We ran ωB97M-V/SMD//B3LYP-D4 on the aqueous cleavage of the Al-O bond of Al(OH)2(H2O)-OSi(OH)3 (a cluster model of a silicate of Al) by two HF (3 further explicit waters, etchant at 1 mol/L, its parts already together, a path on which the metal first binds the new group) (remark: this method missed its lab check; includes the metal's uptake of water; the metal may hold too few waters; forms with a further bridge, which can be much lower, were left out) and found that its electronic energy of the reactant complex relative to the separated reactants is -84.5 kJ/mol, its electronic energy of the first transition state relative to the separated reactants (Al-F forms and H transfer) is -70.8 kJ/mol, its electronic energy of the first intermediate relative to the separated reactants (with the bond whole and a new group other than water on the metal) is -148.5 kJ/mol, its electronic energy of the second transition state relative to the separated reactants (Al-F forms) is -126.8 kJ/mol, its electronic energy of the second intermediate relative to the separated reactants (with the bond whole and a new group other than water on the metal) is -186.7 kJ/mol and its electronic energy of the third transition state relative to the separated reactants (2 H transfers) is -127.6 kJ/mol. We ran PBEsol on r2SCAN geometries on the twin-like I3 (T2) stacking fault on (0001) planes in hexagonal elemental silicon in #194 (remark: not checked against measurements) and found that its fault energy is -70.9 mJ/m². When the Σ3 (110) twist grain boundary in diamond-cubic C is calculated with r2SCAN meta-GGA (remark: from thin grains and few k-points, so it can be tenths of an eV off), the highest occupied level relative to the bulk valence band maximum is -0.12 eV and the lowest empty level relative to the bulk conduction band minimum is -0.13 eV. When tetragonal (P42/nmc) ZrO2 with N on 1.56% of the anion sites and F on 1.56% of the anion sites (stress-free, Zr32O62NF cell) is calculated with DFT (PBEsol) (remark: not checked against measurements), the mean optical permittivity is 5.60. When gaseous Mg(OH)(OEt) (name: ethoxo(hydroxo)magnesium) is calculated with binary-encounter-Bethe (BEB) theory on Hartree-Fock orbitals with an ωB97M-V threshold (remark: not checked against measurements), the peak total electron-impact ionization cross section is 11.7 Å² and the electron energy at the peak of the ionization cross section is 78 eV. When the gas-phase dissociative electron attachment e⁻ + MoMe → Mo⁻ + CH3 is calculated with r2SCAN-D4//ωB97X-D3(BJ) (remark: not checked against measurements), the thermochemical threshold energy at 0 K is 1.62 eV. When the aqueous oxidation of the Si-Si bond of Si(OH)-Si at a corner of a ten-atom cage cut from silicon and capped with H, as on a (111) face (a cluster model of silicon) by HO2⁻ (3 further explicit waters, etchant at 1 mol/L, multistep oxidation) is calculated with ωB97M-V/C-PCM//B3LYP-D4 (remark: this method missed its lab check), the Gibbs energy of the reactant complex relative to the separated reactants (25 °C) is -17.8 kJ/mol, the Gibbs energy of the first transition state relative to the separated reactants (Si-O forms, 25 °C) is 22.4 kJ/mol, the Gibbs energy of the intermediate relative to the separated reactants (adduct, 25 °C) is -11.0 kJ/mol, the Gibbs energy of the second transition state relative to the separated reactants (Si-O forms, Si-Si breaks, O-O breaks and H transfer, 25 °C) is 6.1 kJ/mol and the Gibbs energy of the product complex relative to the separated reactants (25 °C) is -520.4 kJ/mol. We ran optB88-vdW//rev-vdW-DF2 on dissociation of adsorbed COOH into adsorbed CO$_{2}$ and an adsorbed H atom on Al-terminated γ-TiAl(110) (remark: not checked against measurements) and found that its reaction energy (each species adsorbed separately) is -1.09 eV. We ran r2SCAN meta-GGA on Pca21-phase Hf$_{0.5}$Zr$_{0.5}$O$_{2}$ doped with 6.25% Gd and 3.12% Ge (cation-site basis) and containing 1.56% compensating O vacancies (O-site basis) (stress-free, one quasi-random Zr15Hf14Gd2GeO63 cell, uniform polarization reversal with oxygen crossing the cation planes, through Pbcm) (remark: not checked against measurements) and found that its switching barrier is 150.2 meV per formula unit, its energy of the reversed state relative to the start, with the dopants left in place is 10.8 meV per formula unit and its spontaneous polarization (half the charge switched along c) is 70.4 μC/cm². When gaseous Ir(CO)(PMe3) (name: carbonyl(trimethylphosphine)iridium) is calculated with ωB97M-V//ωB97X-D3(BJ) (remark: not checked against measurements; includes a large, rough spin-orbit shift), the adiabatic ionization energy is 6.81 eV, the vertical electron affinity is 0.12 eV and the adiabatic electron affinity is 0.58 eV. We ran r2SCAN+rVV10//rev-vdW-DF2 on a layer of adsorbed (CH$_{3}$)$_{3}$CN on silicon-terminated TaSi$_{2}$ (10$\bar{1}$2) (1.53 nm² cell) (remark: not checked against measurements) and found that its mean formation energy per adsorbate (0.7 per nm², against CH4(g), NH3(g) and H2(g)) is 1.88 eV, its mean formation energy per adsorbate (1.3 per nm², against CH4(g), NH3(g) and H2(g)) is 1.91 eV, its mean formation energy per adsorbate (2.0 per nm², against CH4(g), NH3(g) and H2(g)) is 1.98 eV, its mean formation energy per adsorbate (2.6 per nm², against CH4(g), NH3(g) and H2(g)) is 2.04 eV, its mean formation energy per adsorbate (3.3 per nm², against CH4(g), NH3(g) and H2(g)) is 2.23 eV and its mean formation energy per adsorbate (3.9 per nm², against CH4(g), NH3(g) and H2(g)) is 2.50 eV. When a neutral Co vacancy in CoSi2 in Fm-3m (rich limits set by the pure elements or spontaneous vacancies, ignoring other compounds) is calculated with PBEsol on r2SCAN geometries (remark: not checked against measurements), the formation energy (Co-rich) is 2.29 eV and the formation energy (Si-rich) is 0.55 eV.